Computed values

| Compound | Symmetry | System | Functional | Remark | Result |
|---|---|---|---|---|---|
| hafnium germanate | I4_1/a | H atom occupying an O lattice site (HO), 1/16 substitution | DFT (PBEsol) | - | net spin magnetisation per cell 1 μ_B; highest spin magnetic moment among all atomic sites 0.162 μ_B |
| Co7Ge2Si2 | P-6m2 | neutral interstitial Ge (Ge_i), 33-atom simulation cell | OFR2 | doubtful | net spin magnetisation per cell 11.3 μ_B |